DFT results

With r2SCAN meta-GGA, we obtain for Ti2Mn3Si in P63/mmc a plasma frequency of 2.42 eV, a rms Fermi velocity of 2.26 ×10⁵ m/s, a resistivity times mean free path of 20.1 ×10⁻¹⁶ Ω m², a lowest plasma frequency of 2.30 eV, a highest plasma frequency of 2.65 eV and a resistivity times mean free path along best axis of 17.6 ×10⁻¹⁶ Ω m².

Calculations on monoclinic CrRhIr3 intermetallic in Cm with r2SCAN meta-GGA yield a states at Fermi level with spin-orbit coupling of 0.85 per eV per atom and a cohesive energy with spin-orbit coupling of 5.72 eV/atom.